Simulation summary

With DFT (PBEsol), we obtain for HfZrTi2O8 (space group Cm) an alloy formation enthalpy from the C2/m parent compounds ZrTiO4 and HfTiO4 of 0.339 meV/atom.